Calculated properties

| compound | symmetry | theory | remark | result | measured |
|---|---|---|---|---|---|
| tetragonal GeTe2 | No. 122 | HSE06 hybrid DFT | - | calculated band-gap energy 1.10 eV | GeTe2 (phase not stated): optical gap = 0.81 eV (film, annealed at 120 °C, partly crystallised, Tauc plot) |
| monoclinic Na3AgAu2Se3 | No. 12 | r²SCANh | - | E_f -0.74 eV/atom | - |
| Ag2Te2O7 | Imma | r2SCAN meta-GGA | - | net magnetization 0.00 μB/atom | - |
| cubic ZnCoAl4O8 | No. 216 | r²SCAN+U | without scattering by spins | lattice thermal conductivity along the a axis at 300 K from the Boltzmann transport equation with r2SCAN+U 28.99 W/(m·K); lattice thermal conductivity along the b axis at 300 K (BTE, r2SCAN+U) 28.99 W/(m·K); c-axis lattice thermal conductivity at 300 K from the Boltzmann transport equation with r2SCAN+U 28.99 W/(m·K); lattice thermal conductivity along the most conductive direction at 300 K (BTE, r2SCAN+U) 28.99 W/(m·K); average κ_L at 300 K without isotope scattering (r2SCAN+U, phonon BTE) 29.65 W/(m·K) | - |
| trigonal Hf2O | No. 162 | r2SCAN meta-GGA | - | E_f -1.90 eV/atom | - |
| rhombohedral Ni2O3 | No. 167 | r2SCAN meta-GGA | - | bulk modulus B 235 GPa | - |
| orthorhombic Ba2AuP | No. 63 | AMSET without the carriers' screening of phonons (r²SCAN's bands fitted to HSE06's, with spin-orbit coupling) | - | Fröhlich scattering fraction for holes in the impurity-free crystal at 600 K 97 %; best-to-worst-axis S²σ ratio at 600 K from AMSET, at the hole concentration that maximises the best-axis S²σ 2.6; maximum p-type power factor along the best axis at 600 K from AMSET 30.1 μW/(cm K²); p-type conductivity at p = 10¹⁹ cm⁻³ and 600 K (AMSET) 77 S/cm; μ_p from AMSET at 600 K and 10¹⁹ holes/cm³ 48 cm2/V·s | - |
| orthorhombic MgTe2 | No. 58 | r²SCAN+rVV10 | - | bulk modulus B 42 GPa | - |